First-principles data

optB86b-vdW predicts that delafossite YCuO2 in R-3m, rhombohedral has a magnetization M of 0.0 Bohr magnetons per atom.